Calculated properties

| Crystal | Symmetry | Functional | Volume [Å³ per atom] |
|---|---|---|---|
| Mg₃Zr₂Pt₂ | R-3m | r2SCAN | 20 |
| CrNi₂Rh | P4/mmm | r2SCAN | 12 |
| SrCu₄Zn₉ | I4/mcm | r2SCAN | 15 |
| K₃DyHo₂O₆ | C2/m | r2SCAN | 16 |
| AgPtAuO₄ | Imma | r2SCAN | 14 |
| Y₂Rh₃Si | R-3m | r2SCAN | 17 |
| Ni₁₂IrPt₃ | P4/mmm | r2SCAN | 12 |
| Sc₅RhAu₄ | P4/mmm | r2SCAN | 19 |
| Sr₂Au₆GaSn | Pmmn | r2SCAN | 24 |
| Sc₆Te₃SeS₂ | C2/m | r2SCAN | 22 |
| Mg₃Pd₂AuGa₃ | P-62m | r2SCAN | 17 |
| C16H11N5O7 | P-1 | r2SCAN+rVV10 | 10 |